r²SCAN run on Sr2LaRuO6 (P4/mmm, No. 123), keeping the Sr2ScRuO6 lattice finished: calculated band gap = 0.0 eV
LDA run on TaNb3P8 (P1) finished: calculated band gap = 0.0 eV
LDA run on AsAlNSb (P3m1, No. 156) finished: calculated band gap = 0.0 eV
PBEsol run on PdFe15 (Pm-3m, No. 221) finished: calculated band gap = 0.0 eV
OFR2 run on Mg2Hg2ZnTe5 (I-4m2), +1% biaxial strain in the (001) plane finished: calculated band gap = 0.7 eV
HSE06 run on Cu2SnS2Te (Imm2, No. 44) finished: calculated band gap = 0.8 eV
OFR2 run on Ti2PtS6 (C2/m), at 6 GPa (remark: doubtful: the gap is so narrow that the bands may be crossed or inverted) finished: calculated band gap = 0.1 eV
LDA run on LiAg2Cl3 (Cmcm, No. 63) finished: calculated band gap = 1.0 eV
r²SCAN+rVV10 run on CuBiO2 (P21/m, No. 11) finished: calculated band gap = 0.9 eV
LDA (VWN) run on Na2SnBr4 (Cmmm, No. 65) finished: calculated band gap = 2.5 eV
r²SCAN+rVV10 run on C21H12OSe2 (P2/c) (remark: doubtful: the cells may differ in a second way, such as a distortion that only some of them made, so their differences needn't come from the stated change) finished: calculated band gap = 0.9 eV
PBEsol+DMFT run on RhCo4Ni (P3m1, No. 156) finished: calculated band gap = 0.0 eV
HSE06 run on CsKNa2Te2 (I-4m2, No. 119) finished: calculated band gap = 2.7 eV
HSEsol run on BaCa3Zn2N2As2 (Pm, No. 6) finished: calculated band gap = 1.3 eV
HSE06 run on RhNiZnGa (F-43m, No. 216), +1.2% isotropic strain within the (110) plane finished: calculated band gap = 0.0 eV
r²SCAN run on Ga3B3As4Bi2 (P3m1), +1.5% uniaxial strain along [11-20] finished: calculated band gap = 0.0 eV
LDA run on tantalum disulfide (TaS2) (R-3m, No. 166), [0001] axis strained uniaxially by +1% finished: calculated band gap = 0.0 eV
r²SCAN run on Hf3TiC2S2 (P-3m1), P-3m1 order with 20% unlike pairs finished: calculated band gap = 0.0 eV
r²SCAN run on PdCo2Sn2 (Pmma) finished: calculated band gap = 0.0 eV
HSE06 run on In2Al3As3Bi2 (Imm2, No. 44), keeping the In2Al3As3Sb2 lattice finished: calculated band gap = 0.4 eV
evGW0@PBEsol run on C9H7N5 (P-1, No. 2), under an applied pressure of 1.5 GPa finished: calculated band gap = 6.2 eV
rVV10 run on carbon diselenide (CSe2) (Pna21, No. 33) finished: calculated band gap = 2.0 eV
PBEsol run on ZrNb2AlC2 (P63/mmc, No. 194) finished: calculated band gap = 0.0 eV
r²SCAN run on K2MnGeF6 (R-3) finished: calculated band gap = 2.7 eV
r²SCAN run on CdGa4Sb4S (R3m, No. 160) finished: calculated band gap = 0.4 eV
ωB97X run on Ba3ZnP2O (P4/mmm, No. 123), under an applied pressure of 1.5 GPa finished: calculated band gap = 5.6 eV
HSE06 run on CaIrInSn (Cmc21, No. 36), under an applied pressure of 2 GPa finished: calculated band gap = 0.0 eV
r²SCAN run on Ba2BiSbO2Te3 (Cm) finished: calculated band gap = 1.2 eV
vdW-DF-cx run on Ni3Ir2Co5 (P3m1, No. 156), keeping the Ru3Ir2Co5 lattice finished: calculated band gap = 0.0 eV
HSE06 run on Pd5Ni7 (Cmmm, No. 65) (remark: doubtful: the cell isn't fully relaxed) finished: calculated band gap = 0.0 eV
PBEsol+D3(BJ) run on C3H12AlN (R3m) finished: calculated band gap = 5.2 eV
r²SCAN+D3(BJ) run on C10H6F2AuI4N2 (P-1, No. 2) finished: calculated band gap = 0.0 eV